- monoclinic BaC2CaO6 (C2/c): r²SCAN effective hole mass parallel to b 1.9 m0, hole effective mass along [101] 2.3 m0, hole effective mass at 12° from [10−1] 11 m0
- hexagonal BaH9Tc (P6_3/mmc): r²SCAN average QTAIM atomic volume of Ba 26.2 Å^3, average QTAIM atomic volume of Tc 12.8 Å^3, average QTAIM atomic volume of H 8.3 Å^3
- monoclinic K3NaPa2Te6 (C2/m): r2SCAN+rVV10 K 3p orbital occupancy per atom 6.0, occupied K 3p band center relative to the valence band maximum -14.40 eV, Pa 6d orbital occupancy per atom 2.5, Pa 5f orbital occupancy per atom 1.8, occupied Pa 5f band center relative to the valence band maximum -0.68 eV, Te 5s orbital occupancy per atom 1.7
- tetragonal CsF4Nd (P4/mmm): r²SCAN effective mass of conduction electrons within the a–b plane 0.71 m0, electron effective mass along the c axis 1.2 m0
- triclinic MoV3W6 (P-1): r²SCAN V/N 15.1 A^3/atom
- C12H13N3 (P-1): r2SCAN+rVV10 hole effective mass along the a axis 2.5 m0, hole effective mass at 12° from the normal to the ac plane 45 m0
- trigonal Cl6Eu2K (P-31m): HSE calculated Eg 0.00 eV
- orthorhombic MgPt6Zn5 (Immm): r²SCAN V/N 14.3 A^3/atom
- CuSc2B4O10 (P21/c): r²SCAN pressure coefficient of the band gap dE_g/dP -9.4 meV/GPa, calculated volume deformation potential of the band gap aV 1.87 eV, calculated logarithmic volume derivative of the minimum direct bandgap 1.82 eV, d ln M/d ln V 0.07, bulk modulus B 200 GPa
- tetragonal Ca2Ga3Pt4Zr (P-4m2): r²SCAN absorption cross section per particle volume (C_abs/V) for a small sphere immersed in water, 400 to 700 nm 21 μm²/μm³, absorption cross section per particle volume (C_abs/V) for a small sphere immersed in water, 700 to 1350 nm 5.7 μm²/μm³
- monoclinic NbO2 (P2_1/c): r²SCAN C11 368 GPa, C12 136 GPa, C13 173 GPa, C22 360 GPa, C23 186 GPa, C33 364 GPa
- tetragonal AlRhZn2 (I4/mmm): r²SCAN plasma energy ħω_p 5.99 eV, square root of the mean-square Fermi velocity 9.21 ×10⁵ m/s, λ × ρ0 13.0 ×10⁻¹⁶ Ω m², minimum plasma energy ħω_p 4.47 eV, largest principal plasma frequency 6.62 eV, resistivity × MFP along the best axis 11.0 ×10⁻¹⁶ Ω m²